Computed values

crystal	space group	case	theory	result
orthorhombic Mg3HgS2Se2	Pmm2, orthorhombic	-	PBEsol	direction-averaged optical dielectric constant 5.556; long-wavelength index of refraction (isotropic average) 2.357
AlB2-type VB2	P6/mmm	-	PBEsol	DOS near E_F (about ±0.4 eV) 0.387 states/eV per atom
tetragonal LaCoAl5	P4/mmm, tetragonal	at 6 GPa	HSE06	calculated band gap E_g 0.0 eV
cubic MgLiCuZn	F-43m, cubic	-	PBEsol	lowest optical-branch frequency at the BZ center (negative for an imaginary mode) 96.68 cm^-1